Simulation summary

## CH3CN adsorbate on the CoAl(110) slab with mixed Al–Co termination and a pre-existing Al adlayer of 14.3 atoms/nm², 0.91 nm² surface supercell
rev-vdW-DF2 results
adsorption-induced work function change: -0.30 eV
highest-frequency harmonic mode of the adsorbate: 3000 1/cm

## Si2H6 on an otherwise clean Cu(100) surface, adsorbed as the whole molecule, 0.99 per square nanometre
r2SCAN+rVV10 results
remark: at best metastable, as a reacted form is lower in r2SCAN+rVV10
work function change upon adsorption: -0.34 eV